Calculated properties

3C-SiC [F-43m, cubic], carbon vacancies, charge +2, no free-carrier scattering, 1e20 defects/cm³, 300 K, relaxation-time approximation by PBEsol (partly with r2SCAN force constants) + T-matrix and Boltzmann transport (remark: the same calculation in r2SCAN missed its lab check on dopants that give free carriers; the defect's scattering is probably a little low; may not be converged in the phonon mesh; from a small supercell, whose images affect the defect strongly; a lower structure may have been missed; this charge state may not be the stable one) -> frequency below which phonons contribute 50% of κL 2.5 THz, phonon mean free path ℓ at which the normalised accumulated κ is 50% 1400 nm